DFT results

Formula, Space group, Method, Remark, Cd3Se2Te–Cd3Se2S mixing energy (I-4m2 endmembers as reference) [meV atom⁻¹]
Cd6Se4TeS, C222, M06-SX, doubtful: it includes the strain energy of another functional's geometry, 1.396